First-principles data

β-Si3N4(0001) with 6.0 NH2 and 6.0 NH per nm², band of the bend of NH bonded to Ru and Si (mixed with the bend of CH bonded to two C and Ru; the higher in wavenumber of 2 such; one mode per cell) at the reacting site after the step N-H* + RuCp2 → N-Ru(C5H5)* + CpH, 1.5 nm² cell; rev-vdW-DF2 (remark: such values missed their lab check in r2SCAN+rVV10; the product may have lower forms); harmonic wavenumber 1004 cm^-1
reaction CHCCHCHCC* + O* → CCCHCHCC* + OH* on the Rh(100) surface; harmonic transition-state theory on rev-vdW-DF2 (remark: this method missed its lab check on barriers); log10 of the forward rate coefficient in s⁻¹ per surface site at 200 °C, for unit coverages of the reactants -0.5; log10 of the forward rate coefficient in s⁻¹ per surface site at 300 °C, for unit coverages of the reactants 1.8; log10 of the forward rate coefficient in s⁻¹ per surface site at 400 °C, for unit coverages of the reactants 3.5; log10 of the reverse rate constant in s⁻¹ at 300 °C, per site at unit coverages 2.6
HCO* → CO* + H* on the Al-terminated Ni<sub>2</sub>Al<sub>3</sub>(10-11) surface; rev-vdW-DF2 (remark: this method missed its lab check; a much lower path may exist); E<sub>TS</sub> − E<sub>IS</sub>, with the adsorbed reactant as initial state 1.72 eV
a-SiO<sub>2</sub>, surface OH number density = 4.1 per nm², etch step (*O)Si(OH)3 + H2O(g) + H2O(g) → *OH + H2O(g) + Si(OH)4(g) (H2O breaking the last Si-O back bond, with a second H2O as the proton's relay; once the site has reacted with 1 H2O), initial first coordination shell of one Si: four O neighbors at 1.61, 1.62, 1.63, 1.64 Å, in-plane cell area 1.45 nm²; r2SCAN+rVV10 (remark: not checked against measurements; one patch of a glass that a learned potential made; one site of one small amorphous model; the surface is metastable, as it has a lower form); pre-reaction coadsorption energy of both molecules, negative when bound -1.38 eV; net reaction energy including product desorption, relative to the separated reactants 0.82 eV; ΔE (separated reactants → separated products, best site) 0.75 eV; reaction energy to the adsorbed products, referenced to the separated reactants, excluding desorption -1.04 eV; desorption energy of the two gaseous products together 1.86 eV
indium gallium oxide (amorphous, 1 In per 1 Ga), In atom (bonded to 5 O at 2.10 to 2.15 Å), pristine structure from quench run 6; LAK on r2SCAN geometries (remark: such values missed their lab check, which had only other elements; a learned potential made the glass); nuclear quadrupole interaction constant C_Q(¹¹⁵In) 193 MHz
theta-Al<sub>2</sub>O<sub>3</sub>, F atom occupying an O lattice site adjacent to a F atom occupying an O lattice site (FO–FO), charge +1, spin 1/2, on the O site with 3 Al at a mean 1.83 Å and the O site with 3 Al at a mean 1.79 Å, about C1 symmetry, nucleus: O with 4 Al at 1.76 to 1.98 Å, 1.76 Å from the atom with the most spin; DD-PBE0 on HSE06 geometries (remark: this charge is never the stable one); isotropic ¹⁷O hyperfine constant A<sub>iso</sub> -58.2 MHz; ¹⁷O dipolar hyperfine coupling T (A∥ = a<sub>iso</sub> + 2T) -6.63 MHz; ¹⁷O quadrupole coupling constant -0.67 MHz; spin density integrated over the atom's Voronoi cell 0.047 electrons
Co_i in amorphous Hf<sub>2</sub>Si<sub>2</sub>O<sub>5</sub>N<sub>2</sub>, charge state -1, E<sub>F</sub> at midgap, averaged over the lowest-energy site of each cell; PBEsol on r2SCAN geometries (remark: not checked against measurements; a learned potential made the glass); solution energy relative to bulk Co 2.59 eV; solution energy with a gas-phase Co atom as reference -3.23 eV
indium gallium oxide (amorphous, 1 In per 5 Ga), O atom (neighbours Ga at 1.88 Å (which has 4 O), Ga at 1.92 Å (4 O), In at 2.25 Å (5 O); H at 2.25 Å; 2.25 Å from the defect) at interstitial H (charge -1; as H on metal; nearest metals Ga at 1.7 Å, In at 1.8 Å, Ga at 2.3 Å, In at 2.8 Å and Ga at 3.6 Å); LAK ΔSCF on r2SCAN geometries (remark: not checked against measurements; a learned potential made the glass; usually not the lowest form at this charge; without the cell's charged background, about 0.2 eV higher per unit of positive charge); O 1s BE shift vs. mean O BE of the defect-free film -0.40 eV